According to DD-PBE0 on HSE06 geometries, substitutional copper on the gallium site in hexagonal GaN (charge -1, spin 1/2, about Cs symmetry, nucleus: Ga with 4 N at 1.92 to 1.97 Å, 3.14 Å from the atom with the most spin) has a quadrupole coupling eQVzz/h of ⁶⁹Ga of -8.95 MHz and a net spin on the atom (in its Voronoi cell) of 0.002 electrons. According to PBEsol on HSE06 geometries, a complex of substitutional nitrogen on the oxygen site and substitutional fluorine on the oxygen site in β-Ga2O3 [C2/m, monoclinic] (charge +1, spin 1/2, on the O site with 3 Ga at a mean 1.91 Å and the O site with 3 Ga at a mean 1.87 Å, about C1 symmetry, nucleus: Ga with 3 O at 1.83 to 1.86 Å and 1 N at 1.89 Å, 1.89 Å from the atom with the most spin) has a quadrupole coupling eQVzz/h of ⁶⁹Ga of 14.7 MHz and a net spin on the atom (in its Voronoi cell) of 0.001 electrons. According to r2SCAN on HSE06 geometries, a complex of an interstitial fluorine atom and substitutional silicon on the gallium site in monoclinic InGaZnO4 [P2/m, monoclinic] (Ga and Zn ordered in rows, charge +1, spin 1/2, about C1 symmetry, nucleus: Ga with 4 O at 1.82 to 1.86 Å, 1.82 Å from the atom with the most spin) (remark: a lower, rearranged state exists) has a quadrupole coupling eQVzz/h of ⁶⁹Ga of -16.2 MHz and a net spin on the atom (in its Voronoi cell) of -0.008 electrons.